We ran r²SCAN on a Ga atom (neighbours O at 1.81, 1.86, 1.87 and 1.89 Å; nearest metal Ga at 3.09 Å; 5.15 Å from the defect) at an O vacancy holding one H (charge 0; as H on metal; the missing O was bonded to 2 Ga and 1 Zn; nearest metals Ga at 1.6 Å, Ga at 1.8 Å, Zn at 2.2 Å, Ga at 2.9 Å and Ga at 3.1 Å) in a-Ga-Zn-O (cation ratio Ga:Zn = 5:1) (remark: not checked against measurements; a learned potential made the glass; it may ionize in a larger cell; this method's Ga and In couplings were 30 to 70% too small in two measured radicals; the isotropic part lacks core polarization; this form is never the stable one in HSE06) and found that its A_iso(⁶⁹Ga) is 180 MHz, its principal ⁶⁹Ga hyperfine coupling constant of smallest magnitude is 177 MHz, its ⁶⁹Ga hyperfine principal value (intermediate in magnitude) is 178 MHz and its largest-magnitude principal value of the ⁶⁹Ga hyperfine tensor is 184 MHz.
We ran r²SCAN on a Ga atom (neighbours O at 1.84, 1.88, 1.92 and 1.99 Å; nearest metal Ga at 2.72 Å; 1.82 Å from the defect) at an O vacancy holding one H (charge 0; as H on metal; the missing O was bonded to 3 Ga; nearest metals Ga at 1.8 Å, Ga at 1.8 Å, Ga at 2.5 Å, Ga at 3.1 Å and Ga at 3.4 Å) in Ga₂O₃ in the amorphous phase (remark: not checked against measurements; a learned potential made the glass; this method's Ga and In couplings were 30 to 70% too small in two measured radicals; the isotropic part lacks core polarization; this form is never the stable one in HSE06) and found that its A_iso(⁶⁹Ga) is 368 MHz, its principal ⁶⁹Ga hyperfine coupling constant of smallest magnitude is 345 MHz, its ⁶⁹Ga hyperfine principal value (intermediate in magnitude) is 347 MHz and its largest-magnitude principal value of the ⁶⁹Ga hyperfine tensor is 413 MHz.
We ran HSE06 on r2SCAN geometries on a Ga atom (neighbours O at 1.84, 1.85, 1.85 and 1.89 Å; nearest metal Ga at 3.06 Å; 4.18 Å from the defect) at an O vacancy (charge +1; the missing O was bonded to 1 In, 1 Ga and 2 Zn; nearest metals Ga at 1.8 Å, Zn at 2.1 Å, In at 2.3 Å, Zn at 2.7 Å and Ga at 3.5 Å) in a-InGaZnO₄ (cooling rate 270 K/ps) (remark: not checked against measurements; a learned potential made the glass; it may ionize in a larger cell; this method's Ga and In couplings were 30 to 70% too small in two measured radicals; the isotropic part lacks core polarization; this form is never the stable one in HSE06) and found that its A_iso(⁶⁹Ga) is 77.1 MHz, its principal ⁶⁹Ga hyperfine coupling constant of smallest magnitude is 72.8 MHz, its ⁶⁹Ga hyperfine principal value (intermediate in magnitude) is 73.1 MHz and its largest-magnitude principal value of the ⁶⁹Ga hyperfine tensor is 85.3 MHz.
When a Ga atom (neighbours O at 1.87, 1.91, 1.92, 2.01 and 2.06 Å; nearest metal Ga at 3.11 Å; 3.82 Å from the defect) at interstitial H (charge 0; as H on metal; nearest metals Zn at 1.8 Å, Ga at 2.6 Å, Ga at 2.7 Å, Ga at 2.8 Å and Ga at 2.9 Å) in a-Ga-Zn-O (cation ratio Ga:Zn = 1:1) is calculated with HSE06 on r2SCAN geometries (remark: a learned potential made the glass; this method's Ga and In couplings were 30 to 70% too small in two measured radicals; the isotropic part lacks core polarization; this form is never the stable one in HSE06), the A_iso(⁶⁹Ga) is -13.4 MHz, the principal ⁶⁹Ga hyperfine coupling constant of smallest magnitude is -12.4 MHz, the ⁶⁹Ga hyperfine principal value (intermediate in magnitude) is -13.8 MHz and the largest-magnitude principal value of the ⁶⁹Ga hyperfine tensor is -14.0 MHz.
We ran r²SCAN on a Ga atom (neighbours O at 1.83, 1.85, 1.87 and 1.88 Å; nearest metal Ga at 3.03 Å; 4.53 Å from the defect) at an O vacancy (charge +1; the missing O was bonded to 2 Ga and 1 Zn; nearest metals Ga at 1.7 Å, Ga at 1.8 Å, Zn at 2.2 Å, Zn at 3.0 Å and Ga at 3.0 Å) in a-Ga-Zn-O (cation ratio Ga:Zn = 2:1) (remark: not checked against measurements; a learned potential made the glass; this method's Ga and In couplings were 30 to 70% too small in two measured radicals; the isotropic part lacks core polarization; this form is never the stable one in HSE06) and found that its A_iso(⁶⁹Ga) is 59.0 MHz, its principal ⁶⁹Ga hyperfine coupling constant of smallest magnitude is 56.2 MHz, its ⁶⁹Ga hyperfine principal value (intermediate in magnitude) is 56.6 MHz and its largest-magnitude principal value of the ⁶⁹Ga hyperfine tensor is 64.1 MHz.
When a Ga atom (neighbours O at 1.86, 1.88, 1.94, 1.97 and 2.25 Å; nearest metal Ga at 3.02 Å; 4.72 Å from the defect) at an O vacancy (charge +1; the missing O was bonded to 1 In and 2 Ga; nearest metals Ga at 1.7 Å, In at 1.9 Å, Ga at 2.3 Å, Ga at 3.2 Å and Ga at 3.4 Å) in a-In-Ga-O (cation ratio In:Ga = 1:5) is calculated with LAK on r2SCAN geometries (remark: not checked against measurements; a learned potential made the glass; the isotropic part lacks core polarization; this form is never the stable one in HSE06), the A_iso(⁶⁹Ga) is 61.9 MHz, the principal ⁶⁹Ga hyperfine coupling constant of smallest magnitude is 59.4 MHz, the ⁶⁹Ga hyperfine principal value (intermediate in magnitude) is 59.7 MHz and the largest-magnitude principal value of the ⁶⁹Ga hyperfine tensor is 66.7 MHz.
We ran r²SCAN on a Ga atom (neighbours O at 1.84, 1.85, 1.86 and 1.92 Å; nearest metal Zn at 2.82 Å; 4.86 Å from the defect) at an O vacancy holding one H (charge 0; as H on metal; the missing O was bonded to 1 Ga and 3 Zn; nearest metals Zn at 1.4 Å, Ga at 1.8 Å, Ga at 3.2 Å, Zn at 3.4 Å and Ga at 3.6 Å) in amorphous In-Ga-Zn oxide (In:Ga:Zn = 1:3:2) (remark: not checked against measurements; a learned potential made the glass; this method's Ga and In couplings were 30 to 70% too small in two measured radicals; the isotropic part lacks core polarization; this form is never the stable one in HSE06) and found that its A_iso(⁶⁹Ga) is 77.4 MHz, its principal ⁶⁹Ga hyperfine coupling constant of smallest magnitude is 74.6 MHz, its ⁶⁹Ga hyperfine principal value (intermediate in magnitude) is 74.7 MHz and its largest-magnitude principal value of the ⁶⁹Ga hyperfine tensor is 82.9 MHz.
We ran LAK on r2SCAN geometries on a Ga atom (neighbours O at 1.81, 1.81 and 1.83 Å; nearest metal Ga at 3.12 Å; 1.88 Å from the defect) at an O vacancy holding one H (charge 0; as H on metal; the missing O was bonded to 1 In and 2 Ga; nearest metals Ga at 1.8 Å, Ga at 1.9 Å, In at 2.2 Å, Ga at 3.5 Å and Ga at 3.8 Å) in amorphous indium gallium zinc oxide with an atomic ratio of In:Ga:Zn = 2:3:1 (remark: not checked against measurements; a learned potential made the glass; the isotropic part lacks core polarization; this form is never the stable one in HSE06) and found that its A_iso(⁶⁹Ga) is 342 MHz, its principal ⁶⁹Ga hyperfine coupling constant of smallest magnitude is 306 MHz, its ⁶⁹Ga hyperfine principal value (intermediate in magnitude) is 307 MHz and its largest-magnitude principal value of the ⁶⁹Ga hyperfine tensor is 415 MHz.